Calculated properties

HSE06 gives an O vacancy with added H near the interface of amorphous La2O3 on amorphous SiO2 (1.8 Å into the amorphous La2O3 from interface 1) (remark: one site in one model; a lower electronic state wasn't relaxed; not checked against measurements) a binding energy (positive if bound) relative to interstitial H 5.5 Å into the amorphous La2O3 (Fermi level at the CBM of amorphous La2O3) of 0.17 eV.